Computed values

Formula; Space group; Functional; Volume [Å3/atom]
CdHgSTe; Pm, monoclinic; PET-OMat-S (machine-learned potential); 31.4